{"formula": "YAgS2", "sg": "C2", "xc": "r2SCAN meta-GGA", "density [g/cm³]": 4.874, "mean distance to the nearest neighbour [Å]": 2.650, "lattice constant a [Å]": 6.835, "lattice constant b [Å]": 4.068, "lattice constant c [Å]": 6.509, "β of the conventional cell [°]": 100.7}
{"formula": "TiSiO4", "sg": "I-4m2, no. 119", "xc": "HSE06 hybrid DFT", "density [g/cm³]": 3.893, "mean distance to the nearest neighbour [Å]": 1.791, "lattice constant a [Å]": 3.590, "lattice constant c [Å]": 9.265, "mean distance from the Si site to its 6 nearest neighbours [Å]": 1.794}
{"formula": "CuLaO2", "sg": "P63/mmc, no. 194", "xc": "HSE06 hybrid DFT", "density [g/cm³]": 5.391, "mean distance to the nearest neighbour [Å]": 1.971, "lattice constant a [Å]": 3.826, "lattice constant c [Å]": 11.39, "mean distance from La to its 6 nearest neighbours [Å]": 2.439}
{"formula": "Nb2Se5", "sg": "C2/m", "xc": "DFT (PBEsol)", "remark": "doubtful", "density [g/cm³]": 4.621, "lattice constant b [Å]": 4.796, "lattice constant c [Å]": 5.787}
{"formula": "K2NiF4-type ZnRb2F4", "sg": "I4/mmm, no. 139", "xc": "r2SCAN meta-GGA", "density [g/cm³]": 4.443, "mean distance to the nearest neighbour [Å]": 2.260, "lattice constant a [Å]": 4.132, "lattice constant c [Å]": 13.67, "mean distance from the Zn site to its 6 nearest neighbours [Å]": 2.047, "measured": "a = 4.104, c = 13.28 Å (K2NiF4 type)"}
{"formula": "NiCo3Te4O4", "sg": "I4mm, no. 107", "xc": "DFT (PBEsol)", "density [g/cm³]": 6.470, "mean distance to the nearest neighbour [Å]": 2.060, "lattice constant a [Å]": 5.190, "lattice constant c [Å]": 15.44, "mean distance from Ni to its 4 nearest neighbours [Å]": 1.956, "mean distance from Co to its 4 nearest neighbours [Å]": 1.879}
{"formula": "LaRbS2", "sg": "R-3m, no. 166", "xc": "DFT (PBEsol)", "density [g/cm³]": 4.023, "mean distance to the nearest neighbour [Å]": 3.003, "lattice constant a [Å]": 4.269, "lattice constant c [Å]": 22.64, "mean distance from the La site to its 6 nearest neighbours [Å]": 2.887, "measured": "a = 4.292, c = 22.89 Å (α-NaFeO2 type, X-ray diffraction)"}
{"formula": "ZnNaKS2", "sg": "C2/c, no. 15", "xc": "r2SCAN meta-GGA", "density [g/cm³]": 2.597, "mean distance to the nearest neighbour [Å]": 2.577, "lattice constant a [Å]": 8.348, "lattice constant b [Å]": 11.29, "lattice constant c [Å]": 6.442, "β of the conventional cell [°]": 126.2}
{"formula": "Zr2S", "sg": "P63/mmc, no. 194", "xc": "r2SCAN meta-GGA", "density [g/cm³]": 5.811, "mean distance to the nearest neighbour [Å]": 2.653, "lattice constant a [Å]": 3.446, "lattice constant c [Å]": 11.92, "mean distance from the Zr site to its 3 nearest neighbours [Å]": 2.653}
{"formula": "SiF4", "sg": "I-43m", "xc": "HSE06+D3", "density [g/cm³]": 2.164, "mean distance to the nearest neighbour [Å]": 1.564, "mean distance from the F site to its first shell of neighbours [Å]": 1.564, "measured": "density = 2.18 g/cm³"}
{"formula": "In2AlB2As5", "sg": "Cm, no. 8", "xc": "r2SCAN meta-GGA", "density [g/cm³]": 5.250, "mean distance to the nearest neighbour [Å]": 2.254, "lattice constant a [Å]": 19.91, "lattice constant b [Å]": 3.813, "lattice constant c [Å]": 5.676, "β of the conventional cell [°]": 106.5}
{"formula": "HfBaP2", "sg": "R-3m, no. 166", "xc": "r2SCAN meta-GGA", "density [g/cm³]": 6.405, "mean distance to the nearest neighbour [Å]": 2.805, "lattice constant a [Å]": 3.959, "lattice constant c [Å]": 21.64, "mean distance from the P site to its 3 nearest neighbours [Å]": 2.681}